Calculated properties

GaBP2 [P3m1] (+1.6% biaxial strain in the (11-20) plane) was studied in HSE, where its computed band gap equals 0.85 eV.